Formula & Symmetry & Method & Remark & Energy per atom referenced to the P21 structure [meV/atom] \\
\hline
high quartz (O₂Si) & - & non-SCC DFTB (tight binding) & - & -2.91 \\
ordered Hf₀.₅Zr₀.₅O₂ & I4₁/a, tetragonal & PBE & doubtful: it includes the strain energy of another functional's geometry & 48.11 \\